DFT results

## clean (111) surface of copper, methanethiol adsorbed, 0.88 nm² periodic slab model
r²SCAN+rVV10 results
shortest distance from the molecule's S to the surface's Cu: 2.33 Å
net QTAIM (Bader) charge of the adsorbed species: 0.09 e

## a shorted capacitor of polar (Pca21) Hf0.5Zr0.5O2 (001) between Mo(110) electrodes, 8 cation planes thick, ordered alloy, bcc Mo strained to fit the film, abrupt single-domain model, polarization counted from cubic fluorite, polarized from bottom to top, with one O vacancy between cation planes 1 and 2 from the bottom, on a site that is fourfold in the bulk, one per 79 Å², neutral cell
LDA on r²SCAN+rVV10 geometries results
remark: not checked against measurements; the defect is spread over several sites
E_f(vacancy) (vs. O2 at 0 K, uncorrected): 6.01 eV

## polar orthorhombic (Pca21) HfO2 with La on 6.25% of the cation sites and compensating vacancies on 1.56% of the O sites, (111) film at 0% biaxial strain, one quasi-random Hf30La2O63 cell
r²SCAN+rVV10 results
remark: not checked against measurements
a-axis length: 5.260 Å
lattice parameter b: 5.045 Å
lattice constant c: 5.095 Å

## Pt at an Ta site in a-TaN, mean across local environments, one per site
RPBE on r²SCAN geometries results
remark: not checked against measurements; a learned potential made the glass; some hops don't start from their lowest state; some hops end in hardly any well; sites were chosen for an easy hop of the host's atom
ΔE‡ for the hop into a neighboring Ta vacancy: 0.71 eV